Simulation summary

Task: estimate the r²SCAN result for NbFeLaBaO$_6$ in #8.
Answer: density 6.570 g/cm³, mean distance to the nearest neighbour 2.111 Å, lattice constant a 9.847 Å, lattice constant b 5.717 Å, lattice constant c 5.750 Å and β of the conventional cell 125.5 °

Q: What does MS1 give for Dy$_2$Si$_2$O$_7$ in #12?
A: The theoretical band gap is 1.43 eV.

Q: What does LDA give for C14H12N2S4 in P-1?
A: The hole mass (harmonic mean over directions) is 4.335 m_e.

Q: What does LDA give for antifluorite Rb2O in Fm-3m?
A: The Poisson's ratio (Hill average) is 0.341, the longitudinal speed of sound in a polycrystal is 3.372 km/s, the transverse speed of sound in a polycrystal is 1.656 km/s and the elastic Debye temperature is 192.7 K.

Q: What does r2SCAN+rVV10 give for TaSn$_2$FeO$_8$ in #71 (remark: not the ground state)?
A: The formation energy is -2.21 eV/atom.

Task: estimate the PET-OMat-S (machine-learned potential) result for Sc2Ga4AlInO12 in C2, No. 5 (+1% uniaxial strain parallel to [100]).
Answer: energy relative to the unstrained cell 0.569 meV/atom and uniaxial stress, positive in tension 1.562 GPa

Task: estimate the HISS result for AlLi$_7$ in #2.
Answer: theoretical band gap 0.00 eV

Q: What does LDA give for Mg2GeO4 in I4/mmm?
A: The formation energy is -2.26 eV/atom.

Q: What does LDA give for α-NiS in #194 (-0.75% biaxial strain parallel to (0001)) (remark: doubtful)?
A: The mean Fermi velocity is 3.796 10⁵ m/s.

Task: estimate the TPSS result for Y2CoNi4Si3 in P-4m2.
Answer: magnetic moment 0.22 μB/atom

Q: What does HSE06 give for NiSr$_3$N$_2$O in #123 (in the Ba$_3$NiN$_2$O lattice)?
A: The theoretical band gap is 2.16 eV.

Q: What does TASK give for Ga2Al2PSb3 in P1 (P1 order with 42% unlike pairs)?
A: The hole mass (harmonic mean over directions) is 0.202 m_e.